DFT results

## amorphous InGaZnO4 of low density (5.24 g/cm³), O atom (bonded to 2 In and 1 Ga; 2.80 Å from the defect) at interstitial H (charge -1; as H on metal; nearest metals In at 1.9 Å, In at 2.1 Å, Ga at 3.1 Å, Zn at 3.3 Å and Zn at 3.5 Å)
DFT (r2SCAN) results
remark: not checked against measurements; a learned potential made the glass; usually not the lowest form at this charge; without the cell's charged background, about 0.2 eV higher per unit of positive charge; with the core hole its sign may differ
initial-state O 1s binding energy relative to the average for oxygen in the defect-free film: -0.01 eV
defect-induced initial-state shift in the O 1s binding energy of the same atom: -0.47 eV